{"formula": "orthorhombic CaPbO₃ (calcium metaplumbate)", "sg": "Pnma", "xc": "MACE-MPA-0 (machine-learned potential)", "volume [Å³/atom]": 14.1}
{"formula": "ZrSn3O8", "sg": "I-42m", "xc": "r2SCAN meta-GGA", "energy of formation [eV/atom]": -2.20}
{"formula": "cubic HfV₂O₇ (hafnium pyrovanadate)", "sg": "Pa3̄", "xc": "DFT (PBEsol)", "energy of formation [eV/atom]": -2.75}
{"formula": "AlB2-type TiB2", "sg": "P6/mmm", "case": "(10-11) surface, 12.1 Å film", "xc": "DFT-LDA", "remark": "doubtful: it includes the strain energy of another functional's geometry", "surface energy [J/m2]": 3.70}
{"formula": "NdScGe", "sg": "I4/mmm", "xc": "PBEsol+SOC", "density of states within about 0.2 eV of the Fermi level [states/eV per atom]": 2.412, "largest spin moment on one atom [μB]": 3.178, "largest orbital moment on one atom, in size [μB]": 2.205}
{"formula": "CsK2CdF5", "sg": "Immm", "case": "neutral Cd vacancy, 36-atom cell, from the pure elements", "xc": "DFT (PBEsol)", "defect formation energy [eV]": 7.24}
{"formula": "hexagonal Sc₆RhAs₂", "sg": "P6̄2m", "case": "(101̄0)-oriented surface, film thickness 12.7 Å", "xc": "HSE06 hybrid DFT", "density of states within about 0.2 eV of the Fermi level [states/eV per atom]": 0.641}
{"formula": "Ca2ScRh7P3", "sg": "I-4m2", "case": "neutral Rh vacancy (site 2 of 4), 26-atom cell", "xc": "DFT (PBEsol)", "density of states within about 0.4 eV of the Fermi level [states/eV per atom]": 0.617}
{"formula": "1T-palladium diselenide", "case": "(112̄0)-oriented surface, film thickness 7.5 Å", "xc": "DFT-LDA", "remark": "doubtful: it includes the strain energy of another functional's geometry", "surface energy [J/m2]": 1.00}
{"formula": "Pt₂S₃Se", "case": "two-dimensional crystal", "xc": "optPBE-vdW", "ionization energy [eV]": 6.29}
{"formula": "monoclinic TaTe₂Br₂", "sg": "C2/m", "xc": "OFR2", "remark": "doubtful: it includes the strain energy of another functional's geometry", "energy of formation [eV/atom]": -0.66}
{"formula": "monoclinic Sc₄CN", "sg": "C2/m", "case": "(010)-oriented surface, film thickness 8.1 Å", "xc": "DFT (PBEsol)", "work function [eV]": 3.07}